- monoclinic ordered Ga₀.₂₅Al₀.₇₅As₀.₅Sb₀.₂₅P₀.₂₅ (Pm, #6), neutral Ga_P center, 32-atom cell, from the pure elements: LDA (remark: doubtful: it includes the strain energy of another functional's geometry) defect formation energy 2.4 eV